## bare (0001) face of ruthenium, reaction [C7H5O]* + HfCp(NMe2)3 → NMe2* + [C7H5O]Hf(C5H5)(NMe2)2* (HfCp(NMe2)3 = (cyclopentadienyl)tris(dimethylamido)hafnium) at a full inhibitor layer of benzaldehyde (bound by benzaldehyde → C7H5O* + ½ H2; 2.5 per nm²), less one molecule per cell,, cell footprint 1.57 nm²
r²SCAN+rVV10 results
remark: an unconfirmed saddle
partial charge of the reacting Ru atom at the transition state from Bader analysis: 0.07 e
partial charge of the reacting O atom at the transition state from Bader analysis: -1.20 e
partial charge of the reacting Hf atom at the transition state from Bader analysis: 2.40 e
partial charge of the reacting N atom at the transition state from Bader analysis: -1.18 e